| formula | system | theory | remark | result |
|---|---|---|---|---|
| Si0.5Ge0.5(100)-(2×1), with one H on each dimer atom | reaction PH2(tBu) → PH2* + tBu* (opening one of the surface's Si-Ge bonds; PH2(tBu) = (tert-butyl)phosphine), 1.22 nm² cell | r2SCAN+rVV10 | not checked against measurements; one random arrangement of the alloy | reaction energy to the adsorbed products relative to the separated reactants (annealed surface) -0.18 eV |
| hydroxylated w-ZnO(0001) with 5.6 bridging OH nm⁻² | reaction [C6H6N]* + MoO2Cl2 → Cl* + [C6H6N]MoO2Cl at a full inhibitor layer of aniline (bound by aniline + OH* → C6H6N* + H2O; 4.9 per nm²), 1.44 nm² cell | optB88-vdW//r2SCAN+rVV10 | not checked against measurements; in the adsorbed product the ligand only bridges to the surface; other bonds change too; the polar slab has an unscreened field | ΔE_rxn (separated reactants → adsorbed products) -0.32 eV |
| bare a-HfO2 | reaction HfCp(NMe2)3 → Hf(C5H5)(NMe2)2* + NMe2* (HfCp(NMe2)3 = (cyclopentadienyl)tris(dimethylamido)hafnium), 1.19 nm² cell | r2SCAN+rVV10 | not checked against measurements; one patch of a glass that a learned potential made | reaction energy to the adsorbed products relative to the separated reactants (annealed surface) -4.14 eV |
| amorphous WO3 with 4.1 OH per nm² (a model of tungsten's native oxide), carrying the product of O-H* + Mo(MeCp)(CO)2(NO) → O-Mo(CO)2(NO)* + MeCpH | reaction Mo(CO)2(NO)* + H2 → Mo(CO)(NO)(H2)* + CO, 1.46 nm² cell | rev-vdW-DF2//r2SCAN+rVV10 | not checked against measurements; one patch of a glass that a learned potential made; the precursor's own reaction is doubtful | ΔE_rxn (separated reactants → adsorbed products) 1.14 eV; ΔE_rxn (separated reactants → separated products) 1.29 eV; desorption energy of the gaseous by-product 0.16 eV |